Calculated properties

Task: estimate the DFT (PBEsol) result for GaAl3BAs5 (space group R3m, #160) (ordering with R3m symmetry, 21% of pairs unlike).
Answer: formation enthalpy -0.19 eV per atom